First-principles data

r2SCAN with HSE06 band edges run on trigonal SrAs2O6 (P-31m, trigonal), Si_As, optimal growth conditions for forming the defect finished: formation energy for E_F in the middle of the band gap = 1.29 eV
r2SCAN with HSE06 band edges run on orthorhombic MgPt3O6 (magnesium platinum oxide) (Cmmm, orthorhombic), V_O, lattice site 8p, (x, y, z) = (0.21, 0.37, 0), equilibrated with the compound's predicted decomposition products finished: formation energy (charge 0, Fermi level at VBM) = 1.31 eV, formation energy (charge -1, Fermi level at VBM) = 1.85 eV
r2SCAN+rVV10 with HSE06 band edges run on orthorhombic C8H6Cl2O4 (Pnma, orthorhombic), S_O, Wyckoff position 8d at (0.1, 0.1, 0.12), chemical potentials set by the host's decomposition phases (remark: Its formation energy is below zero at every Fermi level, so either the crystal takes up this defect in bulk, or a competing phase that would limit it isn't listed) finished: formation energy (charge 0, Fermi level at VBM) = -0.39 eV
HSE06 run on hexagonal AlRhO3 (aluminum rhodium oxide) (P63/mmc, hexagonal), (10-11) surface plane, outermost layer a half layer of Rh, subsurface 2 O, from the bulk band edges finished: EA = 2.7 eV
r2SCAN run on cubic Tm-Be compound TmBe13 (Fm-3c, cubic), (110) surface plane, outermost layer Be, subsurface 2 Be finished: work function φ = 5.2 eV
HSE06 run on wurtzite ZnSe (P63mc, hexagonal), (21-30) surface plane, outermost layer ZnSe, subsurface ZnSe, from the bulk band edges finished: EA = 3.8 eV [measured: ZnSe (F-43m): electron affinity 4.09 eV (300 K)]
r2SCAN run on tetragonal Cs3MgH5 (cesium magnesium hydride) (I4/mcm, tetragonal), (101) surface plane, outermost layer a half layer of H, subsurface H and Cs finished: E_SS − E_V (filled surface states) = 0.35 eV, mean tensile surface stress (τ_11 + τ_22)/2 = 0.0 N/m
r2SCAN with HSE06 band edges run on BaSi7N10 (Pc), Si on N's site, site 2a at 0.22 0.16 0.34 (remark: further charges may be stable) finished: zero-phonon transition energy for hole capture by the q = -1 defect = 3.14 eV, reorganisation energy λ for hole capture by a centre of charge -1 = 0.62 eV, mean energy of the phonons coupled to hole capture by a centre of charge -1 = 79 meV, lower bound on the Huang–Rhys factor S for hole capture in charge state -1 = 7.8, ΔE_b (classical, nonradiative hole capture, q = -1) = 2.58 eV, photoluminescence peak energy for radiative recombination of a valence-band hole with the defect in charge state -1 = 2.53 eV
r2SCAN+rVV10 with HSE06 band edges run on trigonal Se (P3121, trigonal), As_Se, optimal growth conditions for forming the defect finished: formation energy for E_F in the middle of the band gap = 0.61 eV
r2SCAN+rVV10 run on BiSb3Te6 (Cm) finished: ΔE_f = -0.2 eV/atom
r2SCAN+rVV10 run on cubic KPu3Br8 (potassium plutonium bromide) (Pm-3m, cubic) finished: net magnetization = 1.4 μB/atom
HSE06 run on monoclinic LaTaO4 (lanthanum tantalum oxide) (C2/c, monoclinic), (11-1) surface plane, outermost layer O, subsurface La, from the bulk band edges finished: EA = 0.5 eV
r2SCAN run on V3Si0.25Sn0.75 (Pm-3n, cubic), random substitutional alloy finished: mean nearest-neighbour V–Si distance = 2.64 Å, mean nearest-neighbour V–Sn distance = 2.79 Å
r2SCAN+rVV10 run on monoclinic Ba-Sr-Ir compound BaSr3Ir (P21, monoclinic), (100) surface plane, outermost layer 2 Sr, subsurface Ir finished: specific surface energy = 0.6 J m-2
HSE06 run on hexagonal La2O3, Zr_La–V_La center (remark: the host may rearrange around Zr_La–v_La(0); a level of Zr_La(0) may be missing; the host may rearrange around v_La(0)) finished: binding energy E_b (neutral pair from neutral constituents, positive means attraction) = 4.63 eV
r2SCAN run on Cu3As0.5Sb0.5Se4 (I-42m, tetragonal), random substitutional alloy finished: mean nearest-neighbour As–Se distance = 2.47 Å, mean nearest-neighbour Sb–Se distance = 2.60 Å